At the r²SCAN level, NbSeTe [P-3m1, No. 164] shows a density of states N(E) averaged over approximately EF ± 0.2 eV of 0.937 states/eV per atom.
According to TPSS, B2 ScAg has a density of states N(E) averaged over approximately EF ± 0.2 eV of 0.831 states/eV per atom and a mean Fermi velocity ⟨vF⟩ of 4.475 10⁵ m/s.
According to GGA-PBEsol, PtCuNi [F-43m, No. 216] has a density of states N(E) averaged over approximately EF ± 0.2 eV of 1.450 states/eV per atom, a mean Fermi velocity ⟨vF⟩ of 1.718 10⁵ m/s, a spin polarization near EF of -74.74 % and a max. atomic spin moment ms of 0.697 μ_B.
According to PW91, ZrTaMoSi6 [P2, No. 3] has a density of states N(E) averaged over approximately EF ± 0.2 eV of 0.306 states/eV per atom.
According to GGA-PBE, NbMoO5 [Amm2, No. 38] has a density of states N(E) averaged over approximately EF ± 0.2 eV of 0.257 states/eV per atom and a spin polarization near EF of 25.50 %.
According to WC, Hf3Zr2C5 [C2/m, No. 12] has a density of states N(E) averaged over approximately EF ± 0.2 eV of 0.146 states/eV per atom.
At the GGA-PBE level, TaWC2 [P4/mmm, No. 123] shows a density of states N(E) averaged over approximately EF ± 0.2 eV of 0.409 states/eV per atom, a mean Fermi velocity ⟨vF⟩ of 8.151 10⁵ m/s, a G_VRH of 203.6 GPa, a VRH-averaged elastic modulus E of 510.4 GPa, a C11 of 605.2 GPa and a C12 of 322.7 GPa.
At the TPSS level, TiAlP2 [P-4m2, No. 115] shows a density of states N(E) averaged over approximately EF ± 0.2 eV of 0.710 states/eV per atom, a mean Fermi velocity ⟨vF⟩ of 2.325 10⁵ m/s, a spin polarization near EF of 71.64 % and a max. atomic spin moment ms of 0.713 μ_B.
According to GGA-PBEsol, fluorite-type PtIn2 has a density of states N(E) averaged over approximately EF ± 0.2 eV of 0.373 states/eV per atom and a mean Fermi velocity ⟨vF⟩ of 11.54 10⁵ m/s.
At the LDA level, rock-salt ZrC [Fm-3m, No. 225] shows a density of states N(E) averaged over approximately EF ± 0.2 eV of 0.151 states/eV per atom and a mean Fermi velocity ⟨vF⟩ of 5.575 10⁵ m/s.
At the BLYP level, Fe4Ni [R-3m, No. 166] shows a density of states N(E) averaged over approximately EF ± 0.2 eV of 0.991 states/eV per atom, a spin polarization near EF of -66.86 % and a max. atomic spin moment ms of 2.608 μ_B.
At the r²SCAN level, NbW2 [I4/mmm] shows a density of states N(E) averaged over approximately EF ± 0.2 eV of 0.399 states/eV per atom.